First-principles data

VPd₅Si [P4/mmm] / LDA (VWN) / density of states within about 0.2 eV of the Fermi level 0.784 states/eV per atom / spin polarisation near the Fermi level 85.90 % / largest spin moment on one atom 1.366 μB
SbIr₇ [Fm3̄m] / SevenNet-0 (machine-learned potential) / shear modulus (Hill average) 51.09 GPa / Young's modulus (Hill average) 145.4 GPa / highest zone-centre vibration of the computed cell 142.4 cm⁻¹ / Poisson's ratio (Hill average) 0.423 / longitudinal speed of sound in a polycrystal 4.389 km/s / transverse speed of sound in a polycrystal 1.604 km/s
MgSc₂S₄ (magnesium scandium sulfide) [R3̄m] / r2SCAN+D3(BJ) / lattice constant a 3.988 Å / lattice constant c 35.85 Å / density 2.446 g/cm³ / mean distance to the nearest neighbour 2.421 Å / shortest distance from S to its first shell of neighbours 2.341 Å / longest distance from S to its first shell of neighbours 2.468 Å
PtNi₄Zn [Cmmm], FM / DFT (PBEsol) / net magnetic moment 0.31 μB/atom
Y₂Mo₂C₃ [C2/m] / DFT (PBEsol) / formation energy -0.43 eV/atom
HfTa₂C [Cmmm], Cmmm ordering, 44% unlike pairs / DFT (r2SCAN) / density of states within about 0.4 eV of the Fermi level 0.465 states/eV per atom / energy relative to the Cmmm order with 67% unlike pairs 141.8 meV/atom
Ba₂Cu₃O₅ [Immm] / SevenNet-0 (machine-learned potential) / lowest optical phonon at the zone centre (negative if imaginary) 56.99 cm⁻¹
ordered InSb₀.₅As₀.₅ [P4̄m2], under uniaxial strain of -0.5% in the [110] direction / DFT (r2SCAN) / lattice constant a 4.488 Å / lattice constant c 12.63 Å / density 5.566 g/cm³ / mean distance to the nearest neighbour 2.728 Å / shortest distance from Sb to its first shell of neighbours 2.809 Å / longest distance from Sb to its first shell of neighbours 2.811 Å
In₅GaSb₃As₃ [Cm] / DFT (PBEsol) / formation energy -0.11 eV/atom
NaAlSe2 [I-42d] / hybrid DFT (HSE06) / calculated smallest direct gap 3.635 eV / hole mass (harmonic mean over directions) 0.591 m_e
In₄BiS₃ [I4/mmm], at 1.5 GPa / DFT (r2SCAN) / density of states within about 0.2 eV of the Fermi level 0.344 states/eV per atom
In₂CuMnS₄ [Amm2] / DFT (PBEsol) / formation energy -0.43 eV/atom